Computed values

| compound | case | functional | remark | result |
|---|---|---|---|---|
| wurtzite ZnO containing 66.7 at.% magnesium relative to total cations | zero pressure, one Mg₃₂Zn₁₆O₄₈ SQS | r2SCAN+rVV10 | - | Mg effective coordination number 4.0; average bond length lav of Mg 1.965 Å; Zn effective coordination number 4.0; average bond length lav of Zn 1.976 Å; O effective coordination number 4.0; average bond length lav of O 1.969 Å |
| perovskite-type SrHfO₃ co-doped on the Hf sublattice with 1 Mg and 2 Ta per 8 formula units | lowest-energy config. found, stress = 0, SG P1̄ | r2SCAN+rVV10 | not checked against measurements | effective coordination number (ECoN) of Mg 5.9; maximum displacement d_max of Mg from its ideal site 0.00 Å; mean distance between tantalum and its coordinating neighbours 1.987 Å; minimum bond length around Ta 1.953 Å; effective coordination number (ECoN) of Ta 6; maximum displacement d_max of Ta from its ideal site 0.00 Å |
| Mg-doped polar orthorhombic ZrO₂ (Pca2₁) with Mg on 3.12% of cation sites and charge-compensating vacancies on 1.56% of O sites | (001) epitaxial film, +3% biaxial strain, alloy modeled by one Zr₃₁MgO₆₃ SQS | r2SCAN+rVV10 | - | Mg effective coordination number 5.0; average bond length lav of Mg 2.080 Å; Zr effective coordination number 6.3; average bond length lav of Zr 2.152 Å; O effective coordination number 3.2; average bond length lav of O 2.151 Å |
| Mg-doped antipolar orthorhombic Pbca HfO₂ with 3.12% Mg on the cation sites and 1.56% charge-compensating O vacancies on the O sites | in-plane cell vectors of the polar phase's (001) plane scaled by +1% biaxial strain, own orientation of lowest energy, one special quasi-random Hf₃₁MgO₆₃ cell | r2SCAN+rVV10 | - | Mg effective coordination number 5.9; average bond length lav of Mg 2.136 Å; Hf effective coordination number 6.8; average bond length lav of Hf 2.135 Å; O effective coordination number 3.4; average bond length lav of O 2.133 Å |
| Mg-substituted ZnO in the layered hexagonal phase, kept flat, with Mg at 58.3% cation-site occupancy | zero pressure, one Mg₂₈Zn₂₀O₄₈ SQS | r2SCAN+rVV10 | - | Mg effective coordination number 4.9; average bond length lav of Mg 2.032 Å; Zn effective coordination number 4.8; average bond length lav of Zn 2.044 Å; O effective coordination number 4.8; average bond length lav of O 2.037 Å |
| Mg-doped antipolar orthorhombic Pbca Hf₀.₅Zr₀.₅O₂ with 3.12% Mg on the cation sites and 1.56% charge-compensating O vacancies on the O sites | in-plane cell vectors of the polar phase's (111) plane scaled by +2% biaxial strain, own orientation of lowest energy, one special quasi-random Zr₁₆Hf₁₅MgO₆₃ cell | r2SCAN+rVV10 | - | Mg effective coordination number 5.8; average bond length lav of Mg 2.154 Å; Hf effective coordination number 6.7; average bond length lav of Hf 2.142 Å; Zr effective coordination number 6.7; average bond length lav of Zr 2.162 Å |
| B1 MgO with 4 substitutional Be on the Mg sublattice per 16-formula-unit supercell | lowest arrangement found, stress-free, space group Pmn21 | r2SCAN+rVV10 | not checked against measurements | effective coordination number (ECoN) of Mg 5.9; maximum displacement d_max of Mg from its ideal site 0.13 Å; maximum displacement d_max of O from its ideal site 0.24 Å |
| Mg-doped polar orthorhombic Hf₀.₅Zr₀.₅O₂ (Pca2₁) with Mg on 6.25% of cation sites and charge-compensating vacancies on 3.12% of O sites | zero pressure, one Hf₁₅Zr₁₅Mg₂O₆₂ SQS | r2SCAN+rVV10 | - | Mg effective coordination number 5.2; average bond length lav of Mg 2.079 Å; Hf effective coordination number 6.6; average bond length lav of Hf 2.123 Å; Zr effective coordination number 6.6; average bond length lav of Zr 2.141 Å |